Computed values

Task: estimate the r2SCAN+rVV10 result for Ca₂Bi (space group I4/mmm).
Answer: in-plane (ab) hole effective mass 1.3 m_e and m_h* (∥ c) 1.9 m_e

Task: estimate the r2SCAN result for Ag5PdSe5 (space group C2/m).
Answer: absorption cross section per particle volume (C_abs/V) for a small sphere immersed in water, 400 to 700 nm 28 μm²/μm³ and absorption cross section per particle volume (C_abs/V) for a small sphere immersed in water, 700 to 1350 nm 9.3 μm²/μm³

Task: estimate the r2SCAN result for Th₇Pt₃ (space group P6₃mc).
Answer: N(E_F) with SOC 1.05 per eV per atom

Task: estimate the r2SCAN result for Ba₂AuIn₂ (space group Amm2).
Answer: CIE L* 74, colour parameter a* 1, CIELAB yellow-blue coordinate b* 4 and C* 4